Zn8In7Al8SbO32 in No. 12 by r2SCANh → theoretical bandgap energy 2.10 eV
Ru2Ge3 in No. 116 by r2SCANh → theoretical bandgap energy 0.85 eV [measured: band gap 0.34 eV (tetragonal high-temperature phase, high-temperature phase, gap derived from resistivity, resistivity vs temperature)]